First-principles data

- BaTiO<sub>3</sub>/BaSnO<sub>3</sub> heterostructure, (001) orientation, at the in-plane lattice constant of PrScO<sub>3</sub>: a dielectric-dependent hybrid+SOC (remark: this method failed a lab check: barrier for electrons) conduction band offset of the second layer with respect to the first layer -0.483 eV
- PbZr<sub>0.25</sub>Sn<sub>0.75</sub>O<sub>3</sub>/BaSnO<sub>3</sub> heterostructure, (001) orientation, at the in-plane lattice constant of PbZr<sub>0.25</sub>Sn<sub>0.75</sub>O<sub>3</sub>: a dielectric-dependent hybrid+SOC (remark: this method failed a lab check: barrier for electrons) conduction band offset of the second layer with respect to the first layer -1.60 eV
- β-Al0.5In0.25Ga1.25O3/β-Al0.5In0.5GaO3 on β-Al0.5In0.25Ga1.25O3(001): a dielectric-dependent hybrid+SOC conduction band offset of the second layer with respect to the first layer -0.212 eV, theoretical energy gap of the first layer 5.11 eV, theoretical energy gap of the second layer 4.79 eV
- In0.5625Al0.4375As/In0.5Al0.3125Ga0.1875As on InP(110): HSE06+SOC conduction band offset of the second layer with respect to the first layer -0.153 eV, valence band offset of the first layer with respect to the second layer -0.0407 eV, theoretical energy gap of the first layer 1.30 eV, theoretical energy gap of the second layer 1.11 eV
- AlGaP (Al fraction 0.75)/GaP heterostructure, (001) orientation, at the in-plane lattice constant of GaP: HSE06+SOC conduction band offset of the second layer with respect to the first layer 0.454 eV, valence band offset of the first layer with respect to the second layer -0.442 eV, theoretical energy gap of the first layer 2.21 eV, theoretical energy gap of the second layer 2.22 eV
- GaAs/AlAsSb (Sb fraction 0.125) heterostructure, (001) orientation, at the in-plane lattice constant of GaAs: HSE06+SOC conduction band offset of the second layer with respect to the first layer 0.0308 eV, valence band offset of the first layer with respect to the second layer 0.289 eV, theoretical energy gap of the first layer 1.30 eV, theoretical energy gap of the second layer 1.62 eV
- GaN/In<sub>0.125</sub>Al<sub>0.1875</sub>Ga<sub>0.6875</sub>N heterostructure, (10−10) orientation, at the in-plane lattice constant of In<sub>0.125</sub>Al<sub>0.1875</sub>Ga<sub>0.6875</sub>N: HSE06+SOC conduction band offset of the second layer with respect to the first layer -0.111 eV, theoretical energy gap of the first layer 3.10 eV
- In0.4375Al0.5625As0.125P0.875/In0.1875Al0.5Ga0.3125As0.375P0.625 on GaAs(001): HSE06+SOC conduction band offset of the second layer with respect to the first layer 0.00756 eV, valence band offset of the first layer with respect to the second layer -0.172 eV, theoretical energy gap of the first layer 2.11 eV, theoretical energy gap of the second layer 1.95 eV
- In0.3125Ga0.6875As/In0.125Ga0.875As0.6875Sb0.3125 on GaAs(001): HSE06+SOC conduction band offset of the second layer with respect to the first layer 0.253 eV, valence band offset of the first layer with respect to the second layer -0.387 eV, theoretical energy gap of the first layer 0.878 eV, theoretical energy gap of the second layer 0.745 eV
- SiGe (Ge fraction 0.75)/SiGe (Ge fraction 0.53125) heterostructure, (110) orientation, at the in-plane lattice constant of Si: HSE06+SOC conduction band offset of the second layer with respect to the first layer -0.00248 eV, valence band offset of the first layer with respect to the second layer 0.238 eV, theoretical energy gap of the first layer 0.428 eV, theoretical energy gap of the second layer 0.663 eV
- β-Al0.5Ga1.5O3/β-Al0.75In0.5Ga0.75O3 on β-Ga2O3(−201): a dielectric-dependent hybrid+SOC conduction band offset of the second layer with respect to the first layer -0.129 eV, theoretical energy gap of the first layer 5.41 eV, theoretical energy gap of the second layer 4.97 eV
- InGaAs (In fraction 0.3125)/AlGaAs (Al fraction 0.25) heterostructure, (001) orientation, at the in-plane lattice constant of GaAs: HSE06+SOC conduction band offset of the second layer with respect to the first layer 0.474 eV, valence band offset of the first layer with respect to the second layer 0.271 eV, theoretical energy gap of the first layer 0.878 eV, theoretical energy gap of the second layer 1.62 eV